InAl3PAs3 (R3m), (11-20) surface, 8.1 Å film | HSE06 | computed E_g^dir 2.228 eV
Bi2O3 (Pbcn), neutral He interstitial, 40-atom cell | r2SCAN | greatest distance moved by any host atom 0.088 Å
Fe₆In₂Sn₃Pb (Imm2) | PBEsol (remark: not the ground state) | bulk modulus B_0 110 GPa
ZrNbO₄ (I4₁md), (110) facet, 7.2 Å thick layer | r2SCAN | E_vac − E_F 3.98 eV